DFT results

* α-quartz GeO2: PBEsol calculated electronic band gap 3.40 eV [observed: band gap = 6.6 eV (hexagonal, quartz type)]
* MnFePtNi5 intermetallic (Immm, no. 71), uniaxial [001] strain of +2%: LDA DOS within ~0.2 eV of E_F 0.856 states/eV per atom, spin polarization near E_F -27.04 %, maximum spin magnetic moment on a single atom 3.047 Bohr magnetons
* BiPSe4 (Cmcm, no. 63): LAK heat of formation -0.11 eV/atom
* lead mercury zinc telluride Pb6HgZnTe8 (P2/m, no. 10): HSE06@PBE calculated electronic band gap 0.81 eV